Calculated properties

Compound & Symmetry & Method & Remark & Formation energy [eV/atom] \\
\hline
TiIrPt2 & P4/mmm & PBEsol & - & -0.83 \\
ZrTaGa₄Al₆ & I-42m & optB88-vdW & - & -0.18 \\
Cd₅ZnSe₂S₂Te₂ & Cm & rev-vdW-DF2 & - & -0.56 \\
Cu₅Al & P-62m & r2SCAN+SOC & - & -0.14 \\
RbKIn2PbSn & Imm2 & BLYP & - & -0.29 \\
Ti4FeNi & P4/mmm & AM05 & - & -0.28 \\
InAl2NAs2 & P3m1 & PBEsol & - & -0.24 \\
VMo3 & Fm-3m & RPA@r2SCAN & - & -0.10 \\
EuMn₂P₂ & P-3m1 & SOGGA & - & -0.81 \\
TiB₃ & C2/m & PBEsol & - & -0.57 \\
InGaNAs & Pmc2₁ & HSE06 & - & -0.19 \\
CaYPt₄Zn₂ & P-6m2 & HSE06 & - & -0.93 \\
InSbTeO₆ & P312 & PBEsol & - & -1.18 \\
TiWIr₆ & P4/mmm & PBEsol & - & -0.57 \\
MgIn₂TiO₆ & R3 & r²SCAN & - & -2.49 \\
CdZnSe₂ & P6₃mc & PET-OMAD-S (machine-learned potential) & - & -0.59 \\
ZrNbW₂N₂ & Amm2 & MACE-MPA-0 (machine-learned potential) & - & -0.60 \\
La₃YSc₄Sb₄ & I4mm & rSCAN & doubtful: it includes the strain energy of another functional's geometry & -1.01 \\
Au2ZnSiS2Te2 & C2 & TM & doubtful: the cell isn't fully relaxed & -0.15 \\
Al₃InP₃Sb & Pmm2 & PBEsol & - & -0.34 \\
CoCu₅ & Cmmm & r2SCAN+rVV10 & - & 0.08 \\
NaLiZnGeSe4 & Pc & LDA & doubtful: it includes the strain energy of another functional's geometry & -0.69 \\
AlPOSe₃ & P1 & PBEsol & - & -0.84 \\
HfTiSi₂ & Pmn2₁ & r²SCAN & - & -0.82 \\